With DFT (PBEsol), we obtain for aluminum incorporated on the zinc sublattice in cubic ZnO$_{2}$ (sublattice concentration 1/16) a total magnetic moment per cell of 1 Bohr magnetons and a largest atomic spin magnetic moment of 0.054 Bohr magnetons.